When ordered In0.5Al0.5Bi (Pmmm, #47) is calculated with RPBE, the density of states within about 0.2 eV of the Fermi level is 0.452 states/eV per atom and the mean Fermi velocity is 9.619 10⁵ m/s.
We ran PBE+D3(BJ) on LuLaTe6 (Amm2, #38) (+2.4% axial strain in the [100] direction) and found that its volume is 30 Å³/atom.
When Ni3Cu3Sn2 (Pmm2, #25) (+2% (100) biaxial strain) is calculated with PBEsol, the calculated band gap is 0.0 eV.
We ran PBEsol on Zn2HgSeTe2 (I-4m2, #119) and found that its lowest optical phonon at the zone centre (negative if imaginary) is 28.51 cm⁻¹.